Computed values

* Ag2InSn (Amm2): DFT-r2SCAN bulk modulus 65 GPa
* HfS3SeZr (P3m1): rVV10 bulk modulus 38 GPa
* ISSc (R-3m): PET-OMAD-S+D3(BJ) (machine-learned potential) bulk modulus 36 GPa
* Al3InSb2Bi2 (Fmm2): DFT-PBEsol bulk modulus 45 GPa
* TaMoSi (Fmmm): DFT-PBEsol bulk modulus 240 GPa
* Ga3LaO6 (Pc): DFT-PBEsol bulk modulus 168 GPa
* CCuNO (Cmcm): rVV10 bulk modulus 25 GPa
* Cl6In2NaY (R3): DFT-PBEsol bulk modulus 17 GPa
* CuO (P42/mmc): PET-OMAD-S (machine-learned potential) bulk modulus 150 GPa
* MnZnSe2 (R-3m): MACE-MPA-0 (machine-learned potential) (remark: not the ground state) bulk modulus 71 GPa [experimental value: Zn0.5Mn0.5Se (alloy): bulk modulus 55 GPa (ultrasonic)]
* Cd2Zn5Te7 (R3m): MACE-MPA-0 (machine-learned potential) bulk modulus 42 GPa
* NNiSr2Zn (P4/mmm): MACE-MPA-0 (machine-learned potential) bulk modulus 47 GPa
* Sr3AsIBr2 (P4/mmm): DFT-PBEsol bulk modulus 31 GPa
* Bi2STeI2 (P3m1): PET-MAD-S 1.6+D3(BJ) (machine-learned potential) bulk modulus 20 GPa
* B4PAsSb2 (R3m): DFT-PBEsol bulk modulus 124 GPa
* CaIr2Ti2 (I4/mmm): DFT-PBEsol bulk modulus 138 GPa
* MgCuZn2 (I-4m2): DFT-PBEsol bulk modulus 85 GPa
* AsBiIrLiO6 (R3): DFT-PBEsol bulk modulus 94 GPa
* O4SiTi (Cmmm): rigid-ion Morse (force field) bulk modulus 268 GPa
* LaPt2Si2Zn (P-3m1): DFT-PBEsol bulk modulus 134 GPa
* Cu2PSr (I-4m2): DFT-PBEsol bulk modulus 75 GPa
* Ag2BeGeSe4 (I-4): PET-OMat-S (machine-learned potential) bulk modulus 53 GPa
* Ga2GeMgN4 (I-42m): PET-OMAD-S (machine-learned potential) bulk modulus 166 GPa
* Al3IrRh2 (P4/mmm): PET-OMAD-S (machine-learned potential) bulk modulus 202 GPa